DFT results

La₄GeBiN (space group Cmcm)
functional: r2SCAN+rVV10
d ln M/d ln V: 1.15
bulk modulus: 63.5 GPa

Sc4PdAgZn2 (space group R-3m)
functional: r2SCAN meta-GGA
⟨V_Bader⟩(Sc): 11.9 Å3
⟨V_Bader⟩(Pd): 28.4 Å3
⟨V_Bader⟩(Ag): 27.4 Å3
⟨V_Bader⟩(Zn): 23.3 Å3

Y2Ir2Zn (space group Immm)
functional: r2SCAN meta-GGA
K0: 129 GPa

Ti₁₀Ga₃Sb₃ (space group P-62m)
functional: r2SCAN meta-GGA
3d-projected local density of states at the Fermi level per eV per titanium atom: 0.89
4s-projected local density of states at the Fermi level per eV per gallium atom: 0.004
4p-projected local density of states at the Fermi level per eV per gallium atom: 0.076
5s-projected local density of states at the Fermi level per eV per antimony atom: 0.003
5p-projected local density of states at the Fermi level per eV per antimony atom: 0.054

CaMnSbO₆ (space group P-31c)
functional: r2SCAN+U
magnetization: 0.21 T
DOS spin polarization at EF: 100 %

EuCoOSe (space group P6₃mc)
functional: r2SCAN meta-GGA
imaginary part of the interband dielectric function at 0.5 eV: 18
imaginary part of the interband dielectric function at 0.75 eV: 12
imaginary part of the interband dielectric function at 1 eV: 7.4
imaginary part of the interband dielectric function at 1.25 eV: 4.1
imaginary part of the interband dielectric function at 1.5 eV: 3.4
imaginary part of the interband dielectric function at 2 eV: 2.3

LaCoGeN (space group P4/nmm)
functional: r2SCAN meta-GGA
E_f: -0.9 eV per atom

Cs3RbAg2Sb2 (space group Pm)
functional: HSE06 hybrid DFT
calculated band-gap energy: 1.7 eV